* ZrTe2S (P21/m, #11): rVV10 softest optical mode frequency at q = 0 (negative if unstable) 48.02 1/cm
* Cu2Ga2S3Te (P3m1, #156): LAK (remark: doubtful: it includes the strain energy of another functional's geometry) ΔEf -0.32 eV atom⁻¹
* B4P3Sb (Amm2), -0.75% uniaxial strain along [001]: PBEsol theoretical energy band gap 0.32 eV
* NbMoCN (R3m, #160), under 5 GPa: PET-OMAD-S (machine-learned potential) (remark: without LO-TO splitting) highest optical phonon frequency at Γ 710 1/cm
* IrBiTe (Pca21): PET-MAD-S 1.6 (machine-learned potential) (remark: without LO-TO splitting) highest optical phonon frequency at Γ 184 1/cm
* MgAuZn2Se4 (I-42m, #121), biaxially strained by +2.4% in the (001) plane, cell otherwise fixed: PBEsol electronic DOS in a window of about ±0.2 eV centered on the Fermi energy 0.643 states/eV per atom, ΔE vs. the undeformed cell 9.650 meV/atom, average in-plane stress (tensile positive) 2.526 GPa
* Al3B2As5 (R3m, #160), (10-10)-plane biaxial strain: -2.4%: PBEsol ΔE vs. the undeformed cell 13.87 meV/atom, average in-plane stress (tensile positive) -4.992 GPa
* BaInP (P3m1, #156): r2SCAN ΔEf -0.83 eV atom⁻¹
* CaLuS2 (P4/mmm, #123): r2SCAN θD from elastic constants 383.2 K
* SrNiZn2 (R3m, #160), in the SrNiCu2 lattice: rev-vdW-DF2+SOC electronic DOS in a window of about ±0.2 eV centered on the Fermi energy 0.536 states/eV per atom
* Ni2PdS4 (Cmmm, #65), under 3 GPa: HSE06 (remark: without LO-TO splitting) highest optical phonon frequency at Γ 360 1/cm
* In2BiSbS2 (Cm): rVV10 (remark: without LO-TO splitting) highest optical phonon frequency at Γ 247 1/cm
* Ba2AgP (R3m, #160): PET-OMat-S (machine-learned potential) mean atomic volume 39.6 Å^3/atom
* ScGe2TaO8 (I-4, #82): PBEsol theoretical energy band gap 3.50 eV
* ordered Mg0.25Cd0.75Te (P3m1, #156), under uniaxial strain of +2% in the [1-100] direction: r2SCAN theoretical direct gap Eg,dir 1.433 eV
* Ti3Ru (Immm): PBEsol B0 158 GPa